Co [P6$_{3}$/mmc], relaxed [0001] tensile loading at a fixed hydrostatic pressure of 8 GPa, with the pressurized crystal as the stress and strain reference / GGA-PBEsol (remark: past the first instability in PBEsol) / spacing of the Co-Co neighbours stretched most by the load at 12.5% strain in tension: 2.603 angstrom / spacing of the Co-Co neighbours stretched most by the load at 15% strain in tension: 2.643 angstrom / spacing of the Co-Co neighbours stretched most by the load at 17.5% strain in tension: 2.683 angstrom / spacing of the Co-Co neighbours stretched most by the load at 20% strain in tension: 2.724 angstrom / spacing of the Co-Co neighbours stretched most by the load at 22.5% strain in tension: 2.765 angstrom / spacing of the Co-Co neighbours stretched most by the load at 25% strain in tension: 2.806 angstrom